{"compound": "AgAuPd2", "space_group": "P2/m, No. 10", "system": "Zn on the Pd site (ZnPd) (next to 2 Ag, 4 Au and 6 Pd), 1 out of 16", "method": "GGA-PBEsol", "D(E) averaged from about 0.4 eV below to about 0.4 eV above EF [states/eV per atom]": 0.516}
{"compound": "Hg2Mg3ZnSe6", "space_group": "P1", "method": "GGA-PBEsol", "average nearest-neighbor distance around Mg (CN = 4) [Å]": 2.567}